| formula | space group | case | method | remark | result | measured |
|---|---|---|---|---|---|---|
| Ta₃Pt₂ | I4/mmm | - | SCAN | doubtful: it includes the strain energy of another functional's geometry | formation enthalpy -0.59 eV per atom | - |
| SnCd₃Se₄ | I4/mmm | -3% biaxial strain in the (001) plane, other dimensions held | r2SCAN | - | density of states within about 0.2 eV of the Fermi energy 0.146 states/eV per atom; strain energy 24.01 meV per atom; mean in-plane stress (negative in compression) -5.534 GPa | - |
| BaIrPbO₆ | P312 | - | PBEsol | - | net spin moment 0.10 μB per atom | - |
| HfTiMo2O10 | P-1 | - | HSE06 | - | volume per atom 16.1 Å^3/atom | - |
| V₃CAs | Cmcm | - | r2SCAN | - | density of states within about 0.2 eV of the Fermi energy 0.738 states/eV per atom; G_VRH 85.43 GPa; aggregate Young's modulus Y (VRH) 224.6 GPa; Voigt-Reuss-Hill Poisson ratio ν_VRH 0.314; polycrystalline P-wave velocity 6.889 km/s; vt (polycrystal) 3.586 km/s | - |
| ZrFeSi | P4/nmm | on the lattice of LuFeSi | PBEsol | - | C33 185.7 GPa; C44 58.20 GPa; Voigt-Reuss-Hill Poisson ratio ν_VRH 0.217; polycrystalline P-wave velocity 5.845 km/s; vt (polycrystal) 3.514 km/s; θD from the mean sound velocity 457.7 K | - |
| Ga₂Te₃ | Imm2 | - | CAM-B3LYP | doubtful | calculated energy gap 3.48 eV | Ga2Te3 (sphalerite type, F-43m): band gap = 1.1 eV |
| Mn₃Se₄ | Fd3̄m | - | r2SCAN | not the ground state | calculated energy gap 0.00 eV | - |
| Ir₂SnPb₇ | Cm | +0.5% biaxial strain in the (001) plane | PET-OMat-S (machine-learned potential) | - | strain energy 0.401 meV per atom; mean in-plane stress (negative in compression) 0.449 GPa | - |
| In₃GaTeS₃ | Pm | +1% biaxial strain in the (001) plane | MS-PBEl | - | calculated Eg^dir 1.555 eV | - |
| Te | Pm3̄m | - | PBEsol | - | theoretical density 6.775 g cm⁻³; avg. NN distance rNN 3.151 Å; lattice constant a 3.151 Å; avg. NN distance at the Te site (6 neighbors) 3.151 Å | Te (hexagonal-rhombohedral, metallic, P3121): density = 6.24 g/cm³ |
| PbSnSSe | Pmm2 | - | r2SCAN+rVV10 | - | calculated energy gap 0.67 eV | - |
| Ti₅W₄ | P3̄m1 | - | PET-OMat-S (machine-learned potential) | - | volume per atom 16.3 Å^3/atom | - |
| Ba₂ScBiO₆ | Fm3̄m | - | MACE-MPA-0 (machine-learned potential) | - | volume per atom 15.3 Å^3/atom | - |
| Hf₂Nb₂B₃ | C2/m | - | optB88-vdW | - | density of states within about 0.2 eV of the Fermi energy 0.499 states/eV per atom | - |
| HgZn₃S₂Se₂ | R3m | - | Hartree-Fock | - | calculated Eg^dir 7.349 eV | - |
| Ta₂NbSe₄ | Pm | - | optPBE-vdW | - | volume per atom 22.2 Å^3/atom | - |
| rock-salt TiO | - | - | PBEsol | - | density of states within about 0.2 eV of the Fermi energy 0.597 states/eV per atom; mean Fermi velocity ⟨vF⟩ 5.998 10⁵ m/s; G_VRH 76.63 GPa; aggregate Young's modulus Y (VRH) 208.7 GPa; ΔE relative to P6̄2m 263.2 meV per atom; Voigt-Reuss-Hill Poisson ratio ν_VRH 0.362 | - |
| Pt₃In₇ | Im3̄m | - | PBEsol | - | formation enthalpy -0.44 eV per atom | - |
| In₂Sb₂S₃Te₃ | P2/m | +3.6% shear strain between [100] and [010] | r2SCAN+D3(BJ) | - | avg. NN distance rNN 2.704 Å; minimum first-shell coordination distance d_min of S 2.528 Å; first-shell S bond distance (max.) 3.110 Å | - |
| In3AlP2Sb2 | P3m1 | -1% biaxial strain in the (10-10) plane | r2SCAN | - | reflectivity R(λ = 589 nm) 35.44 %; RI at 589 nm 3.892; extinction coefficient at 589 nm 0.426; RI at 193 nm 1.135; extinction coefficient at 193 nm 2.370 | - |
| NdNiAl₂ | Cmcm | -2% uniaxial strain along [001] | PBEsol | doubtful: the cells may be in different spin or electronic states, so their differences needn't come from the stated change | mean ε_trans 0.815 % | - |
| cubic perovskite BaMoO₃ | - | - | r2SCAN | - | lattice constant a 4.039 Å; theoretical density 7.090 g cm⁻³; avg. NN distance rNN 2.187 Å | a = 4.04 Å (cubic perovskite), density = 7.079 g/cm³ (perovskite type, X-ray cell volume) |
| Ag₃HfCl₇ | Cm | - | PBEsol | - | theoretical density 4.454 g cm⁻³; avg. NN distance rNN 2.408 Å; lattice constant a 8.440 Å; unit-cell edge length b 9.550 Å; lattice parameter c 7.108 Å; conventional unit cell angle β 102.5 deg | - |
| Ni5LiP | P4/mmm | +1.5% uniaxial strain along [110] | HSE06 | doubtful: the cells may be in different spin or electronic states, so their differences needn't come from the stated change | volume per atom 11.4 Å^3/atom | - |
| GaBiO | R3̄m | - | GAM | doubtful: it includes the strain energy of another functional's geometry | formation enthalpy -0.64 eV per atom | - |
| NbMoW₅ | Cm | - | PBEsol+DMFT | - | calculated energy gap 0.00 eV | - |
| GaAl₅P₅Sb | P3m1 | - | PBEsol | - | density of states within about 0.4 eV of the Fermi energy 0.068 states/eV per atom | - |
| Fe₂Pt₅Ni₃ | C2/m | - | MACE-MPA-0 (machine-learned potential) | without LO-TO splitting | maximum zone-center phonon frequency (no LO-TO splitting) 207 cm^-1 | - |
| KCoO₂ | P6₃/mmc | - | PBEsol | - | hole conductivity effective mass (directional harmonic mean) 4.977 m_e; G_VRH 84.07 GPa; aggregate Young's modulus Y (VRH) 211.2 GPa; C11 287.1 GPa; C12 94.10 GPa | - |
| TiNi₄Al₅ | P4/mmm | - | HSE12 | - | density of states within about 0.2 eV of the Fermi energy 0.246 states/eV per atom | - |
| Cd₃SiS₂F₆ | P3̄m1 | - | HSE06+BSE | - | refractive index at 589 nm including excitonic effects 2.064 | - |